Pd$_{3}$NiSb$_{8}$(0001) surface (space group R$\bar{3}$), film thickness 7.4 Å | r²SCAN | mean nearest-neighbor separation 2.656 Å | vertical distance between the film's topmost and bottommost nuclei 6.699 Å | shortest nearest-neighbor distance 2.542 Å
NbVFe$_{2}$(110) surface (space group P4/mmm), film thickness 5.9 Å | PBEsol (remark: doubtful) | mean nearest-neighbor separation 2.438 Å | vertical distance between the film's topmost and bottommost nuclei 4.131 Å | shortest nearest-neighbor distance 2.340 Å
BaIrRh$_{2}$In$_{4}$(10$\bar{1}$0) surface (space group R$\bar{3}$m), film thickness 3.9 Å | r²SCAN | mean nearest-neighbor separation 2.724 Å | vertical distance between the film's topmost and bottommost nuclei 4.266 Å | shortest nearest-neighbor distance 2.588 Å
ordered Hf$_{0.8}$Ti$_{0.2}$N(001) surface (space group I4/m), film thickness 4.5 Å | r²SCAN | mean nearest-neighbor separation 2.176 Å | vertical distance between the film's topmost and bottommost nuclei 2.600 Å | shortest nearest-neighbor distance 2.167 Å
PtGaSi, (101) film, about 10 Å thick (on the ordered crystal's own axes), with In for the outermost Ga | PBEsol | mean nearest-neighbor separation 2.487 Å | out-of-plane distance between the outermost atoms 9.121 Å | substituent–host nearest-neighbor distance in the film 2.729 Å
Mo6Cr7 (space group R-3m), (10-11) surface, 12.3 Å film | PBEsol | mean nearest-neighbor separation 2.400 Å | vertical distance between the film's topmost and bottommost nuclei 11.12 Å | shortest nearest-neighbor distance 2.142 Å
Cs$_{2}$AgCl$_{7}$(010) surface (space group I4/mmm), film thickness 3.8 Å | HSE06 | mean nearest-neighbor separation 2.523 Å | vertical distance between the film's topmost and bottommost nuclei 3.230 Å | shortest nearest-neighbor distance 2.274 Å
Fe$_{2}$CuAl$_{3}$, (110) thin film, roughly 8 Å in thickness, outermost Cu sites occupied by Mn | PBEsol | mean nearest-neighbor separation 2.482 Å | out-of-plane distance between the outermost atoms 6.787 Å | substituent–host nearest-neighbor distance in the film 2.582 Å
wilkmanite (Ni3Se4) (space group C2/m), (001) surface, 5.3 Å film | r²SCAN | mean nearest-neighbor separation 2.224 Å | vertical distance between the film's topmost and bottommost nuclei 4.463 Å | shortest nearest-neighbor distance 2.190 Å
CrPt5 (space group Cmmm), (010) surface, 5.8 Å film | r²SCAN | mean nearest-neighbor separation 2.687 Å | vertical distance between the film's topmost and bottommost nuclei 3.708 Å | shortest nearest-neighbor distance 2.686 Å
Au$_{2}$Cu$_{3}$, (001) thin film, roughly 15 Å in thickness, outermost Au sites occupied by Li | PBEsol | mean nearest-neighbor separation 2.533 Å | out-of-plane distance between the outermost atoms 12.52 Å | substituent–host nearest-neighbor distance in the film 2.601 Å
Rb2ZrCl4Br2 (space group C2/m), (010) surface, 3.6 Å film | HSE06 | mean nearest-neighbor separation 2.705 Å | vertical distance between the film's topmost and bottommost nuclei 3.433 Å | shortest nearest-neighbor distance 2.472 Å
Hf$_{3}$Se$_{4}$(001) surface (space group C2/m), film thickness 11.8 Å | r²SCAN | mean nearest-neighbor separation 2.580 Å | vertical distance between the film's topmost and bottommost nuclei 10.94 Å | shortest nearest-neighbor distance 2.488 Å
ScAuCuGa (space group F-43m), (110) surface, 11.2 Å film | r²SCAN | mean nearest-neighbor separation 2.640 Å | vertical distance between the film's topmost and bottommost nuclei 9.966 Å | shortest nearest-neighbor distance 2.500 Å
Mg$_{4}$Pt$_{2}$PdAg(11$\bar{2}$0) surface (space group R$\bar{3}$m), film thickness 9.0 Å | r²SCAN | mean nearest-neighbor separation 2.684 Å | vertical distance between the film's topmost and bottommost nuclei 7.093 Å | shortest nearest-neighbor distance 2.611 Å
MnRh$_{5}$Cu$_{2}$(100) surface (space group I4/mmm), film thickness 3.8 Å | PBEsol | mean nearest-neighbor separation 2.513 Å | vertical distance between the film's topmost and bottommost nuclei 1.837 Å | shortest nearest-neighbor distance 2.482 Å
Mg$_{2}$Ni$_{4}$C(001) surface (space group I4$_{1}$/amd), film thickness 11.2 Å | r²SCAN | mean nearest-neighbor separation 2.086 Å | vertical distance between the film's topmost and bottommost nuclei 9.689 Å | shortest nearest-neighbor distance 1.816 Å
InCdTiCl$_{6}$(11$\bar{2}$0) surface (space group P312), film thickness 13.2 Å | HSE06 | mean nearest-neighbor separation 2.474 Å | vertical distance between the film's topmost and bottommost nuclei 13.07 Å | shortest nearest-neighbor distance 2.210 Å
LuAg$_{4}$(101) surface (space group I4/m), film thickness 10.5 Å | r²SCAN | mean nearest-neighbor separation 2.882 Å | vertical distance between the film's topmost and bottommost nuclei 9.678 Å | shortest nearest-neighbor distance 2.841 Å
Ag$_{2}$Al$_{2}$SSe$_{3}$(100) surface (space group C2), film thickness 5.4 Å | HSE06 | mean nearest-neighbor separation 2.315 Å | vertical distance between the film's topmost and bottommost nuclei 6.030 Å | shortest nearest-neighbor distance 2.240 Å
KAs(001) surface (space group P2$_{1}$2$_{1}$2$_{1}$), film thickness 11.5 Å | HSE06 | mean nearest-neighbor separation 2.883 Å | vertical distance between the film's topmost and bottommost nuclei 10.52 Å | shortest nearest-neighbor distance 2.485 Å
ordered ZnS$_{0.25}$Se$_{0.75}$(11$\bar{2}$0) surface (space group P3m1), film thickness 7.9 Å | HSE06 | mean nearest-neighbor separation 2.365 Å | vertical distance between the film's topmost and bottommost nuclei 6.397 Å | shortest nearest-neighbor distance 2.255 Å
Tb$_{2}$BiO$_{2}$(101) surface (space group I4/mmm), film thickness 7.4 Å | PBEsol | mean nearest-neighbor separation 2.371 Å | vertical distance between the film's topmost and bottommost nuclei 5.889 Å | shortest nearest-neighbor distance 2.103 Å
USeO$_{5}$ (space group P2$_{1}$/m), nanosheet, 2L | r²SCAN+D3(BJ) | mean nearest-neighbor separation 1.731 Å | out-of-plane distance between the outermost atoms 8.661 Å | average spacing between adjacent layers 5.359 Å
NaGeBiTe$_{3}$(11$\bar{2}$0) surface (space group P3m1), film thickness 6.5 Å | HSE06 | mean nearest-neighbor separation 2.822 Å | vertical distance between the film's topmost and bottommost nuclei 4.511 Å | shortest nearest-neighbor distance 2.534 Å
HgZn$_{2}$S$_{3}$, (11$\bar{2}$0) thin film, thickness ≈ 8 Å, indices referred to the ordered cell, Te substituted for the outermost S | PBEsol | mean nearest-neighbor separation 2.331 Å | out-of-plane distance between the outermost atoms 7.559 Å | substituent–host nearest-neighbor distance in the film 2.571 Å
ScTiIr(10$\bar{1}$0) surface (space group P$\bar{6}$2m), film thickness 9.4 Å | r²SCAN | mean nearest-neighbor separation 2.545 Å | vertical distance between the film's topmost and bottommost nuclei 8.393 Å | shortest nearest-neighbor distance 2.314 Å
La6GeTe5 (space group C2/m), (010) surface, 13.5 Å film | r²SCAN | mean nearest-neighbor separation 3.104 Å | vertical distance between the film's topmost and bottommost nuclei 11.68 Å | shortest nearest-neighbor distance 2.928 Å
RbCaBrI2 (space group P21/m), (010) surface, 9.2 Å film | HSE06 | mean nearest-neighbor separation 3.048 Å | vertical distance between the film's topmost and bottommost nuclei 9.049 Å | shortest nearest-neighbor distance 2.742 Å
TiCoGe(10$\bar{1}$0) surface (space group P6$_{3}$mc), film thickness 6.9 Å | r²SCAN | mean nearest-neighbor separation 2.386 Å | vertical distance between the film's topmost and bottommost nuclei 5.752 Å | shortest nearest-neighbor distance 2.334 Å
YbIn3 (space group Pm-3m), (111) surface, 5.3 Å film | r²SCAN (remark: doubtful) | mean nearest-neighbor separation 3.105 Å | vertical distance between the film's topmost and bottommost nuclei 2.836 Å | shortest nearest-neighbor distance 3.086 Å
Y$_{2}$Pt(001) surface (space group Pnma), film thickness 4.4 Å | r²SCAN | mean nearest-neighbor separation 2.700 Å | vertical distance between the film's topmost and bottommost nuclei 2.456 Å | shortest nearest-neighbor distance 2.700 Å